DFT results

[derived from r2SCAN, and from the RPA on the lowest face (on RPBE's orbitals, with r2SCAN's relaxation)] lithium beryllium arsenide (LiBeAs) (P4/nmm, No. 129): Griffith fracture toughness (RPA) = 0.292 MPa √m